With vdW-DF-cx, we obtain for the (111) surface of Li2O [Fm-3m] (13.4 Å film) a CBM depth below vacuum of 0.43 eV.